Computed values

HSE06 gives the (011̄8) ordered Mg₀.₅Hg₀.₅Te surface [R3m] (MgHgTe₂-terminated, with MgHgTe₂ beneath, from the bulk band edges) an electron affinity (EA) of 4.7 eV. r²SCAN+rVV10 with HSE06 band edges predicts that V_Se in SbAsSe₃ [Pnma] (4c site (0.5, 0.25, 0.12), most favorable growth conditions for this defect) has a defect formation energy at the valence band maximum (q = +2) of -0.15 eV, a defect formation energy at the valence band maximum (q = +1) of 0.73 eV, a defect formation energy at the valence band maximum (q = 0) of 1.39 eV, a defect formation energy at the valence band maximum (q = -1) of 2.27 eV and a defect formation energy at the valence band maximum (q = -2) of 2.51 eV. HSE06 gives Co on Zn's site in wurtzite ZnO [P63mc] a zero-phonon energy for electron capture at a centre of charge +1 of 1.54 eV, a reorganisation energy λ for electron capture by a centre of charge +1 of 0.93 eV, a mean energy of the phonons coupled to electron capture by a center of charge +1 of 74 meV, a lower bound on the Huang–Rhys factor S for electron capture in charge state +1 of 12.5 and a classical ΔEb for nonradiative electron capture at charge +1 of 0.10 eV. r²SCAN+rVV10 predicts that a random solid solution of Hg₀.₆₂₉Zn₀.₃₇₁Se [F4̄3m] has an energy of mixing of 11.3 meV per atom, an interaction parameter Ω of 0.097 eV per shared site, a ρ_calc of 7.24 g/cm^3 and a departure of the cell volume from Vegard's law (positive if larger) of -0.5 %.